Os$_2$Al$_3$ (I4/mmm, #139), Os antisite on the Al site (OsAl), Al site, Wyckoff 4e by DFT (r2SCAN) (remark: it's magnetic in only some functionals) => relaxation volume in a 245-site supercell 2.7 Å^3, shortest defect–Os distance 2.55 Å, displacement of the Os defect atom from its site center 0.10 Å, Bader charge of the Os defect atom -0.74 e, on-site magnetic moment of the Os point defect, component along the net moment of the supercell 0.72 Bohr magnetons
InGaZnO4 (P2/m), Al on Ga's site next to N on O's site, with its cations ordered, in its lowest form at each charge by hybrid DFT (HSE06) (remark: the pair may not be bound; not checked against measurements) => relaxation volume ΔV$_{rel}$ of the -1 charge state, Fermi energy at the valence band edge -1.9 Å^3, relaxation volume of the defect with charge -1, electron chemical potential at the CBM -5.6 Å^3, dE_f/dε_∥ ((001) biaxial strain, tension positive, charge state -1, E$_F$ = E$_{VBM}$) -18 meV/%, first derivative of the defect formation energy with respect to tensile strain, [100] uniaxial stress, q = -1, Fermi level pinned at the top of the valence band 6 meV/%